Computed values

r2SCAN run on Sr3Ga [P4/mmm, tetragonal] finished: elastic constant C33 = 26.29 GPa, elastic constant C44 = 12.46 GPa, Poisson's ratio (Hill average) = 0.231, longitudinal speed of sound in a polycrystal = 3.252 km/s, transverse speed of sound in a polycrystal = 1.923 km/s, elastic Debye temperature = 182.7 K
HSE06 run on Mg2YSbO6 [R3, rhombohedral] finished: density = 5.069 g/cm³, mean distance to the nearest neighbour = 2.023 Å, lattice constant a = 5.304 Å, lattice constant c = 14.33 Å, mean distance from the Sb site to its 6 nearest neighbours = 1.997 Å
PBEsol+DMFT run on Mg2CdCu4O7 [R3m, rhombohedral] finished: largest lasting moment of a d shell in the paramagnet = 0.943 μB, largest instantaneous moment of a d shell = 0.977 μB
HSE06 run on Ti6Al2PN [C2/m, monoclinic] finished: density of states within about 0.2 eV of the Fermi level = 0.469 states/eV per atom
r2SCAN run on ordered Hf2Mo0.5W0.5Pb [P4/mmm, tetragonal] finished: lattice constant a = 4.988 Å, lattice constant c = 6.536 Å, density = 14.38 g/cm³, mean distance to the nearest neighbour = 2.944 Å, shortest distance from Pb to its first shell of neighbours = 3.065 Å, longest distance from Pb to its first shell of neighbours = 3.527 Å
r2SCAN run on CoCu2 [P-3m1, trigonal] finished: density = 9.111 g/cm³, mean distance to the nearest neighbour = 2.491 Å, lattice constant a = 2.491 Å, lattice constant c = 6.307 Å, mean distance from the Co site to its 12 nearest neighbours = 2.519 Å
PET-OMat-S (machine-learned potential) run on Co3Ni2 [P-3m1] finished: lowest optical phonon at the zone centre (negative if imaginary) = 44.87 cm⁻¹
MS-B86bl run on Fe2Ni12AlGa [I4/mmm] (remark: doubtful: it includes the strain energy of another functional's geometry) finished: energy of formation = -0.25 eV/atom